Simulation summary

Formula & Symmetry & Method & Remark & E$_{form}$ [eV atom⁻¹] & experimental value \\
\hline
tetragonal CaTiN$_{2}$ & P4/nmm & PET-MAD-S 1.6 (machine-learned potential) & - & -1.67 & - \\
LaPt3B & Pm-3m & PET-OMAD-S (machine-learned potential) & - & -0.61 & - \\
orthorhombic Mn$_{5}$Cu & Cmmm & PBEsol & doubtful & 0.10 & - \\
Be4TeO3 & P-43m & HSE06 & doubtful: it includes the strain energy of another functional's geometry & -1.47 & - \\
monoclinic Bi$_{3}$SbTe$_{6}$ & Cm & PET-OMAD-S+D3(BJ) (machine-learned potential) & - & -0.17 & - \\
orthorhombic Mg$_{2}$CdPt$_{3}$Zn$_{2}$ & Immm & r2SCAN+rVV10 & - & -0.60 & - \\
tetragonal Zn$_{2}$AlPN$_{4}$ & I$\bar{4}$ & PBEsol & - & -0.80 & - \\
tetragonal Cu$_{2}$GaBS$_{4}$ & I$\bar{4}$ & r2SCAN+D4 & - & -0.64 & - \\
monoclinic Hf$_{2}$TiS$_{4}$Se$_{2}$ & Cm & rVV10 & - & -1.47 & - \\
tetragonal TiPd$_{6}$In & P4/mmm & PET-OMat-S (machine-learned potential) & - & -0.58 & - \\
TaTiWMo & F-43m & LDA & - & -0.09 & - \\
tetragonal HfZrLi$_{2}$ & P4mm & PBEsol & - & 0.10 & - \\
monoclinic Th$_{3}$Te$_{3}$H$_{3}$IBr$_{2}$ & Cm & r2SCAN+D3(BJ) & - & -1.44 & - \\
RbScF2BrCl & I4/mmm & r2SCAN & - & -3.14 & - \\
scheelite-type SrMoO4 & I41/a & r2SCAN & - & -2.77 & formation enthalpy -1561.1 kJ/mol (298 K) \\
tetragonal RuPdAs & P4/nmm & LDA & - & -0.17 & - \\